## CaCd3O2S2 (space group Pmm2)
r²SCAN+D4 results
remark: doubtful: it includes the strain energy of another functional's geometry
energy of mixing ΔE_mix (reference states: Ca₂OS and Cd₂OS, both in space group Pmmn): -34.59 meV per atom